Calculations on the vapor-phase oxidative addition reaction between Ir(acac)(CO) and HBr yielding IrH(acac)Br(CO) (acac: acetylacetonate) with ωB97X-D3(BJ) yield a Hirshfeld charge on the Ir in the product of 0.25 e.
Calculations on the gas-phase reaction of the precursor Ir(C2H4)(acac) with the co-reactant CH3CH2I, giving Ir(C2H4)(C2H5)(acac)I by oxidative addition (acac: acetylacetonate) with ωB97X-D3(BJ) yield a Hirshfeld charge on the Ir in the product of 0.29 e.
Calculations on the gas-phase oxidative addition of SiH2Cl2 to the acetylacetonate complex Ir(C2H4)(acac), yielding IrH(SiHCl2)(C2H4)(acac) (acac: acetylacetonate) with ωB97X-D3(BJ) yield a Hirshfeld charge on the Ir in the product of 0.15 e.
With ωB97X-D3(BJ), we obtain for the vapor-phase oxidative addition (OA) step IrH(PF3)3 + NH3 → IrH2(NH2)(PF3)3 (remark: a species has a lower, rearranged form; the path may end in a higher isomer of the product; a species is a high-lying triplet, not what would really form) a Hirshfeld charge on the Ir in the product of -0.09 e.